Computed values

calcium zinc phosphide (CaZnP) (C2/m, No. 12), (1 1 0)-oriented surface, 11.2 Å film | BEEF-vdW (remark: doubtful: it includes the strain energy of another functional's geometry) | surface energy per unit area 1.0 J m-2
Ta-Nb-Ga compound Ta₂NbGa₂ (P4/mbm, No. 127), (1 0 0)-oriented surface, 10.3 Å film | SevenNet-l3i5 (machine-learned potential) | surface energy per unit area 2.4 J m-2
Y-Ru-Ni compound Y₂RuNi (P4/mmm, No. 123), (1 1 0)-oriented surface, 9.5 Å film | DFT-PBEsol | surface energy per unit area 1.5 J m-2
Mg-Pd-Ga compound MgPdGa (P6̄2m, No. 189), (101̄0)-oriented surface, 8.5 Å film | HSEsol (remark: doubtful: it includes the strain energy of another functional's geometry) | surface energy per unit area 1.2 J m-2